With DFT-PBE, we obtain for the niobium tungsten oxide NbWO4 in Cmmm an elastic-constant Debye temperature TD of 567.5 K.
With PET-OMat-S (machine-learned potential), we obtain for ordered AlP0.25As0.5Sb0.25 in Cmmm an elastic-constant Debye temperature TD of 335.0 K.